DFT results

ordered Hf0.5Zr0.5O2 [#2], Na_{Zr}, chemically ordered alloy by DD-RSH-CAM -> nearest-neighbor Na-O distance (charge state +1) 2.05 angstrom, Δr(Na) from the lattice site, q = +1 0.67 angstrom, nearest-neighbor Na-O distance (charge state 0) 2.15 angstrom, Δr(Na) from the lattice site, q = 0 0.29 angstrom, nearest-neighbor Na-O distance (charge state -1) 2.19 angstrom, Δr(Na) from the lattice site, q = -1 0.22 angstrom